CuIn₃Nd in I4mm, #107 was studied in MACE-MPA-0 (machine-learned potential), where its shear modulus (Hill average) equals 29.01 GPa, its Young's modulus (Hill average) equals 75.90 GPa, its elastic constant C11 equals 94.50 GPa, its elastic constant C12 equals 46.07 GPa, its elastic constant C13 equals 53.47 GPa and its elastic constant C33 equals 99.75 GPa.
Ba₂F₂NiO₂ in I4/mmm, #139 was studied in RPA@r²SCAN, where its formation energy equals -2.78 eV per atom.
PbGe2SSe2 in P3m1 was studied in r²SCAN (remark: doubtful: it includes the strain energy of another functional's geometry), where its formation energy equals -0.30 eV per atom.
BrLaO₂Sn in I4mm, #107 was studied in SevenNet-l3i5+D3(BJ) (machine-learned potential), where its bulk modulus equals 33 GPa.
MoSTe in P63mc was studied in rev-vdW-DF2, where its bulk modulus equals 52 GPa.
Within DFT-LDA, Ga5PAs4 in Imm2 (-1.5% biaxial strain in the (001) plane) is found to have an energy relative to the unstrained cell of 3.983 meV/atom and a mean in-plane stress, positive in tension of -1.974 GPa.
Ta5Pb in Cmmm was studied in HSEsol, where its lowest optical phonon at the zone centre (negative if imaginary) equals 67.58 cm⁻¹.
Within r²SCAN+rVV10, BaLi4Bi2 in R-3m is found to have an electron effective mass of 0.37 electron masses.
Mg₃S₂SeTeZn in Fmm2, #42 was studied in MS-PBEl (remark: doubtful: it includes the strain energy of another functional's geometry), where its energy relative to the Pmm2 order with 57% unlike pairs equals -12.60 meV/atom.
Within PET-OMat-S (machine-learned potential), half-Heusler TiPtGe in F-43m is found to have a volume of 17.9 Å³ per atom.
Gd2NiZn3 in Pmm2 (-0.75% uniaxial strain along [010]) was studied in PET-OMat-S (machine-learned potential), where its volume equals 20.0 Å³ per atom.
Al₂BaO₆Zr in R32, #155 was studied in QSGW, where its calculated smallest direct gap equals 5.899 eV.
Sr2Ca2AsBiO in I4mm was studied in SevenNet-0+D3(BJ) (machine-learned potential) (remark: without LO-TO splitting), where its highest zone-center phonon equals 257 cm⁻¹.
Within HSE, La2Fe2SiGe3 in P-1 is found to have a calculated band gap of 0.00 eV.
NbWMoSe6 in Cm (at 2 GPa) was studied in r²SCAN+D3(BJ), where its longest distance from Mo to its first shell of neighbours equals 2.536 Å and its change in volume equals -3.874 %.
Al₂As₃Ga₅Sb₄ in R3m, #160 was studied in PET-OMAD-S (machine-learned potential), where its bulk modulus equals 54 GPa.